DFT results

When a fluorine–fluorine defect pair (F_O–F_O) in theta-alumina in No. 12 (charge +1, spin 1/2, on the O site with 3 Al at a mean 1.83 Å and the O site with 3 Al at a mean 1.79 Å, about C1 symmetry, nucleus: F with 3 Al at 1.84 to 1.98 Å, part of the defect, 1.9 Å from the atom with the most spin) is calculated with r2SCAN on HSE06 geometries (remark: this charge is never the stable one; in a test radical the isotropic part was over 25% off the all-electron value), the a_iso(¹⁹F) is 1615 MHz and the ¹⁹F dipolar hyperfine coupling T (A∥ = A_iso + 2T) is 121 MHz. We ran HSE06 on Cl on O's site next to interstitial F in monoclinic ZrO2 in P21/c (charge +1, spin 1/2, on the O site with 3 Zr at a mean 2.09 Å, about C1 symmetry, nucleus: F with 3 Zr at 2.19 to 2.50 Å, 1 O at 2.40 Å and 1 Cl at 2.49 Å, part of the defect, 3.96 Å from the atom with the most spin) (remark: this charge is never the stable one; in a test radical the isotropic part was over 25% off the all-electron value) and found that its a_iso(¹⁹F) is 6.90 MHz and its ¹⁹F dipolar hyperfine coupling T (A∥ = A_iso + 2T) is 11.5 MHz. When a fluorine–indium defect pair (F_O–In_Hf) in monoclinic hafnium oxide in No. 14 (charge +1, spin 1/2, on the O site with 3 Hf at a mean 2.08 Å, about C1 symmetry, nucleus: F with 2 Hf at 2.13 to 2.15 Å and 1 In at 2.38 Å, part of the defect, 2.8 Å from the atom with the most spin) is calculated with HSE06 (remark: in a test radical the isotropic part was over 25% off the all-electron value), the a_iso(¹⁹F) is -2.36 MHz and the ¹⁹F dipolar hyperfine coupling T (A∥ = A_iso + 2T) is 4.07 MHz. We ran DD-PBE0 on HSE06 geometries on a manganese–fluorine defect pair (Mn_Ga–F_i) in wurtzite gallium nitride (charge +2, spin 1/2, about Cs symmetry, nucleus: F with 2 Ga at 1.91 Å and 1 N at 2.04 Å, part of the defect, 3.1 Å from the atom with the most spin) (remark: may be spin-contaminated) and found that its a_iso(¹⁹F) is -226 MHz, its ¹⁹F dipolar hyperfine coupling T (A∥ = A_iso + 2T) is -87.2 MHz and its net spin within the atom's Voronoi cell is -0.046 electrons. When a fluorine–nitrogen defect pair (F_O–N_O) in rutile germanium dioxide in No. 136 (charge +1, spin 1/2, about C2v symmetry, nucleus: F with 3 Ge at 2.01 to 2.07 Å, part of the defect, 2.46 Å from the atom with the most spin) is calculated with HSE06 (remark: in a test radical the isotropic part was over 25% off the all-electron value), the a_iso(¹⁹F) is -32.9 MHz and the ¹⁹F dipolar hyperfine coupling T (A∥ = A_iso + 2T) is 3.36 MHz. We ran HSE06 on a fluorine–yttrium defect pair (F_O–Y_Zr) in ordered Hf0.5Zr0.5O2 in No. 7 (polar orthorhombic phase, Hf and Zr in alternate (001) planes, charge -1, spin 1/2, on the O site with 1 Hf and 2 Zr at a mean 2.11 Å, about C1 symmetry, nucleus: F with 1 Zr at 2.19 Å, 1 Hf at 2.21 Å and 1 Y at 2.34 Å, part of the defect, 2.19 Å from the atom with the most spin) (remark: this charge is never the stable one; in a test radical the isotropic part was over 25% off the all-electron value) and found that its a_iso(¹⁹F) is -4.79 MHz and its ¹⁹F dipolar hyperfine coupling T (A∥ = A_iso + 2T) is 9.71 MHz.